First-principles data

[GAM] BeHg₄Te₅, (010)-oriented film, about 9 Å thick (on the ordered crystal's own axes): E_vac − E_CBM = 3.93 eV
[HSE] Al₂S₂Se (I4₁md, no. 109), V_Al⁰, 40-atom cell: calculated largest eigenvalue gap in the neighborhood of the Fermi level = 1.641 eV, calculated E_gap (HOMO-LUMO) = 1.641 eV, cell spin magnetic moment = 1 Bohr magnetons, maximum atom-resolved spin moment = 0.335 Bohr magnetons
[vdW-DF2] La₂Y₃(101̄1) slab (R3̄m, no. 166), 9.3 Å film: work function = 2.26 eV
[r²SCAN+SOC] Pt₂AgZn₂(100) slab (P4/mbm, no. 127), 11.0 Å film: γ_surf = 1.63 J m-2
[MS-PBEl] TiMoB₄ (P6/mmm, no. 191), O_B, 1 in 16: mean density of states in a window of roughly ±0.4 eV centred on EF = 0.304 states/eV per atom
[r²SCAN] AgCuF6 (R-3), (11-20) surface, 7.9 Å film: ionization potential (IP) = 8.99 eV
[HSE] ZrSe₂I₂, Hf_Zr in a sheet, 16.7% Hf: ionization potential (IP) = 6.37 eV
[rSCAN] Cu2BiSbS2F4 (Amm2) (remark: doubtful: it includes the strain energy of another functional's geometry): formation energy from the elements = -1.40 eV/atom
[GGA-PBEsol] Ti3Se (I-4): V/N = 15.8 Å³/atom
[HSE] ordered In₀.₈Al₀.₂N(100) slab (I4̄m2, no. 119), 3.4 Å film: mean nearest-neighbour distance = 1.964 Å, slab thickness d between the centres of the outermost atoms = 7.772 Å, shortest nearest-neighbor distance = 1.781 Å
[GGA-PBEsol] tristrontium diphosphide(101̄0) slab (P3̄m1, no. 164), 17.6 Å film: work function = 3.52 eV
[GGA-PBEsol] Cu₂In₂Sb(100) slab (C2/m, no. 12), 12.8 Å film: mean density of states in a window of roughly ±0.2 eV centred on EF = 0.459 states/eV per atom